First-principles data

- D022 Pd3In, applied [100]–[001] shear of +3.6%: r2SCAN+rVV10 electronic DOS in a window of about ±0.2 eV centered on the Fermi energy 0.382 states/eV per atom, average vF 6.796 10⁵ m/s, strain energy per atom 5.608 meV/atom, τ_shear 3.082 GPa
- LaIrPb2 in Cmcm, orthorhombic: r2SCAN+SOC electronic DOS in a window of about ±0.2 eV centered on the Fermi energy 0.518 states/eV per atom
- In3GaBi4 in R-3m, rhombohedral: MGGAC electronic DOS in a window of about ±0.2 eV centered on the Fermi energy 0.603 states/eV per atom
- ReV2S2Se4 in P3m1, trigonal: rev-vdW-DF2 electronic DOS in a window of about ±0.2 eV centered on the Fermi energy 0.548 states/eV per atom, spin polarization ratio near the Fermi energy -20.22 %, maximum site-projected spin moment 0.832 Bohr magnetons